We ran r²SCAN on Zn2InGaO5 (P63/mmc) and found that its mean phonon frequency (Zn) is 187 cm-1, its mean phonon frequency (In) is 174 cm-1, its mean phonon frequency (Ga) is 248 cm-1 and its mean phonon frequency (O) is 451 cm-1.
We ran r²SCAN on CaMg2F6 (C2/m) and found that its mean phonon frequency (Ca) is 213 cm-1, its mean phonon frequency (Mg) is 361 cm-1 and its mean phonon frequency (F) is 291 cm-1.
When MgCoF4 (I41md) is calculated with r²SCAN+U, the mean phonon frequency (Mg) is 343 cm-1, the mean phonon frequency (Co) is 223 cm-1 and the mean phonon frequency (F) is 305 cm-1.
We ran r²SCAN+rVV10 on Zn3MnTe4 (P-43m) and found that its mean phonon frequency (Zn) is 136 cm-1, its mean phonon frequency (Mn) is 163 cm-1 and its mean phonon frequency (Te) is 112 cm-1.
We ran r²SCAN on 15R-ZnS and found that its mean phonon frequency (Zn) is 151 cm-1 and its mean phonon frequency (S) is 277 cm-1.
When tetragonal Hg₃BeSe₄ (#121) is calculated with r²SCAN+rVV10, the mean phonon frequency is 152 cm-1, the Debye temperature of the mean phonon frequency is 291 K, the widest phonon gap is 240 cm-1, the zero point energy is 28.2 meV/atom and the isochoric specific heat at 298 K is 0.201 J/(g K).
When monoclinic Fe(PO₄)F (#15) is calculated with r²SCAN+U, the mean phonon frequency is 418 cm-1, the Debye temperature of the mean phonon frequency is 803 K, the widest phonon gap is 325 cm-1, the zero point energy is 77.8 meV/atom and the isochoric specific heat at 298 K is 0.735 J/(g K).
We ran r²SCAN on orthorhombic IrPSe (#29) and found that its mean phonon frequency (Ir) is 162 cm-1, its mean phonon frequency (P) is 383 cm-1 and its mean phonon frequency (Se) is 217 cm-1.